formula	symmetry	functional	remark	result
Sc2PdAl6	P-3m1	r²SCAN	-	interband ε2 (3 eV) 16; interband ε2 (5 eV) 8.5
Hf4RhCu	P4/mmm	r²SCAN	-	states at the Fermi level per eV per atom of its element (Hf 5d) 0.49; states at the Fermi level per eV per atom of its element (Rh 4d) 0.59; states at the Fermi level per eV per atom of its element (Cu 3d) 0.083
Cr2VTe6	C2/m	r2SCAN+rVV10	-	states at the Fermi level 0.37 per eV per atom
Sc10Si3As3	P-62m	r²SCAN	-	reflectance (450 nm) 43 %; reflectance (550 nm) 43 %; reflectance (633 nm) 45 %; reflectance (650 nm) 45 %
SiCCl3F3	C2/m	r2SCAN+rVV10 shifted to the HSE06 gap	-	refractive index at 589 nm (nearly perpendicular to the bc plane) 1.53; refractive index at 589 nm (along b) 1.61; refractive index at 589 nm (at 10° from c) 1.61
LaFe2Ga3	Cmcm	r²SCAN	-	resistivity times mean free path along worst axis 33.3 ×10⁻¹⁶ Ω m²
Np(SO4)2	C2/m	r2SCAN+U	-	site moments (Np) 2.70 μB
FePd5Se	P4/mmm	r²SCAN	-	electrons per atom (filled shells, Fe 3d) 6.3; band centre from the Fermi level (filled shells, Fe 3d) -4.29 eV; electrons per atom (filled shells, Pd 4d) 9.3; band centre from the Fermi level (filled shells, Pd 4d) -3.12 eV; electrons per atom (filled shells, Se 4p) 4.3; band centre from the Fermi level (filled shells, Se 4p) -5.48 eV
Mg6ZnAl	P-6m2	r²SCAN	-	reflectance (450 nm) 87 %; reflectance (550 nm) 86 %; reflectance (633 nm) 86 %; reflectance (650 nm) 86 %
Pt2Zn	C2/m	r²SCAN	-	nearest neighbours (Pt–Zn) 2.66 Å; nearest neighbours (Pt–Pt) 2.71 Å
Cs2AcPu2O7	P1	r²SCAN	-	mean electron effective mass 15.00 electron masses
alpha-OsP4	-	r²SCAN	-	nearest neighbours (P–P) 2.18 Å; nearest neighbours (Os–P) 2.38 Å
BaNiGa3	Cmcm	r²SCAN	metallic, and in good metals electrons carry most of the heat	bulk over shear modulus 2.00; longitudinal sound speed 3.91 km/s; transverse sound speed 2.14 km/s; mean sound speed 2.39 km/s; Debye temperature 258 K; minimum lattice thermal conductivity 0.60 W/(m K)
ordered Mg4.5Zn0.5In	P4/mmm	r²SCAN	-	permittivity at 633 nm (ε1) -29; permittivity at 633 nm (ε2) 13
RbTlPaCl6	P-31c	r2SCAN+rVV10	-	mean electron effective mass 19.00 electron masses
La4SiO8	Pnma	r²SCAN	-	distance to the next valence band 0.00 eV